Calculated properties

Si-I, point defect Ta(Si), charge 0, spin 1/2, about D2d symmetry, nucleus: Si with 4 Si at 2.35 to 2.36 Å, 5.98 Å from the atom with the most spin, mean of 8 alike by hybrid DFT (HSE06) => spin-up minus spin-down electron count in the atom's Voronoi cell 0.003 electrons